formula & symmetry & system & theory & result & expt. \\
\hline
monoclinic La4Ir2Ag5 & P2/m & - & r²SCAN & nearest-neighbour spacing d(Ag–Ag) 2.77 Å; shortest Ir–Ag distance 2.81 Å; shortest La–Ir distance 2.82 Å & - \\
monoclinic Na3U2VS6 & C2/m & - & HSE06 & calculated band-gap energy 1.06 eV & - \\
orthorhombic Rh2IrGa4 & Cmmm & - & r²SCAN & worst-axis ρ0λ 27.6 ×10⁻¹⁶ Ω m² & - \\
orthorhombic Nb2Pd2Pt & Immm & - & r²SCAN & DOS at EF with SOC 0.65 per eV per atom & - \\
tetragonal La2MoC2 & P4_2/mnm & - & r²SCAN & cell volume per atom 18.2 Å3/atom & - \\
hexagonal Ti4ZnC2S & P-6m2 & - & r²SCAN & incompressibility 150 GPa & - \\
ZrCuZn & Immm & - & r²SCAN & worst-axis ρ0λ 26.2 ×10⁻¹⁶ Ω m² & - \\
BaNb2O3(PO4)2 & R-3m & - & r²SCAN & number of electrons in occupied 5p states per Ba atom 6.0; Ba 5p-band center vs. VBM (occupied states) -10.42 eV; number of electrons in occupied 4d states per Nb atom 2.5; Nb 4d-band center vs. VBM (occupied states) -4.17 eV; number of electrons in occupied 3p states per P atom 1.0; P 3p-band center vs. VBM (occupied states) -4.99 eV & - \\
monoclinic Sr2CmSbO6 & P2_1/c & 121Sb Mössbauer spectrum & r²SCAN & Sb isomer shift relative to InSb 7.98 mm/s; Sb Mössbauer quadrupole coupling constant e²qQ -0.47 mm/s; principal EFG component Vzz at the Sb site 1.08 ×10²¹ V/m²; EFG asymmetry (Sb) 0.93 & - \\
triclinic EuGeS3 & P-1 & - & r2SCAN+rVV10 & shear modulus μ 19.9 GPa; Young's modulus of elasticity 50.2 GPa; Poisson ratio 0.26; density 4.34 g/cm3; bulk modulus of elasticity 33.2 GPa; universal elastic anisotropy (AU) 0.64 & density = 4.24 g/cm³ (triclinic, calculated from X-ray cell) \\
monoclinic C6H12Br2N4NiO2 & P2_1/c & - & r2SCAN+rVV10 shifted to the HSE06 gap & refractive index (589 nm, 33° from c) 1.66; refractive index along the b axis at 589 nm 1.67; refractive index n at 39° from [100] (λ = 589 nm) 1.72 & - \\
monoclinic La2MgTiO6 & C2/m & - & HSE06 & calculated band-gap energy 4.98 eV & - \\